DFT results

HSE06 on r2SCAN geometries (VASP) run on hexagonal silicon carbide (SiC) (#186), As on Si's site at the triple Shockley stacking fault (5,3) on (0001), 4H, Zhdanov sequence towards the Si face, q = +1 (remark: not checked against measurements; uncertain by about 0.01 eV from the potential step across the fault) finished: energy change on moving the guest from a bulk cubic site on its lower-energy side of the polar fault to the site nearest the fault plane (negative if bound) = 0.155 eV, energy change on moving the guest from a bulk cubic site on its lower-energy side of the polar fault to the lowest-energy site near the fault (negative if bound) = 0.085 eV
RPBE on r2SCAN geometries run on Ru (P63/mmc), interstitial C at the coherent twin boundary on (10-12) (remark: not checked against measurements) finished: defect–fault interaction energy at the energetically preferred fault site, negative if attractive = -0.740 eV